At the r²SCAN with semicore states level, a Ga atom (bonded to 4 O at 1.81 to 1.89 Å) in InGaZnO4 in a low-density amorphous state at 5.53 g/cm³ (defect-free, quenched sample 8) (remark: such values missed their lab check; a learned potential made the glass) shows a C_Q (e²qQ/h) of ⁷¹Ga of -18.6 MHz.